Calculated properties

FInO4W (space group C2/m, monoclinic) was studied in HSE, where its theoretical electronic band gap equals 6.12 eV. Ce2K3S6Sr (space group C2/m, monoclinic) was studied in r2SCAN+rVV10, where its theoretical electronic band gap equals 0.00 eV.